Simulation summary

Q: What does rSCAN give for a two-dimensional crystal of BN (space group #42) (3 layers thick)?
A: The VBM depth below vacuum is 6.01 eV.

Task: estimate the RPBE result for an alpha-cristobalite SiO2(001) slab (7.1 Å thick layer).
Answer: electron affinity χ 4.49 eV
As measured, SiO2 (amorphous) has an electron affinity of 0.9 eV (300 K, approximate).

Task: estimate the rev-vdW-DF2 result for a two-dimensional crystal of InS (space group #194) (3 layers thick).
Answer: electron affinity χ 5.09 eV

Q: What does HSE06 give for Cl substituting for O (Cl_O) (site 3 of 4) in ScLuSi2O7 (space group #5) (substituted fraction x = 1/21)?
A: The computed widest band gap in the vicinity of the Fermi level is 4.596 eV, the computed energy gap between occupied and unoccupied states is 1.432 eV, the net μ_spin per cell is 1 μB and the largest single-site spin moment (m_max) is 0.187 μB.

Task: estimate the LDA result for a two-dimensional crystal of MoSTe (space group #160) (number of layers: 1) (remark: doubtful).
Answer: electron affinity χ 3.67 eV

Task: estimate the HSE03 result for a neutral Ba monovacancy (V_Ba) in BaSe (space group #139) ((001)-oriented, in-plane biaxial strain of -0.75%, supercell size 32 atoms) (remark: doubtful).
Answer: net μ_spin per cell 2 μB

Q: What does PBEsol give for the (11-20) surface of O3-NaScO2 (space group R-3m) (4.7 Å film)?
A: The average distance from each atom to its closest neighbor is 2.108 angstrom, the slab thickness between the outermost nuclei is 3.218 angstrom and the minimum nearest-neighbour distance is 1.980 angstrom.

Q: What does PET-OMAD-S (machine-learned potential) give for AgCu3Ru4 (space group #166)?
A: The ΔH_f is 0.39 eV/atom.

Task: estimate the PBE result for an InAlSc4N6(010) slab (space group #59) (14.2 Å thick layer).
Answer: average distance from each atom to its closest neighbor 2.118 angstrom, slab thickness between the outermost nuclei 12.54 angstrom and minimum nearest-neighbour distance 1.946 angstrom

Task: estimate the PBE result for a CsCl-type HgLa(110) slab (space group #221) (11.1 Å thick layer).
Answer: surface energy per unit area 0.66 J m-2

Task: estimate the PET-OMAD-S (machine-learned potential) result for an Al2CuTi(100) slab (space group #31) (6.2 Å thick layer).
Answer: surface energy per unit area 1.71 J m-2

Task: estimate the LDA (VWN) result for a fluorite-type CoSi2(111) slab (space group #225) (12.4 Å thick layer).
Answer: DOS(E_F) 0.585 states/eV per atom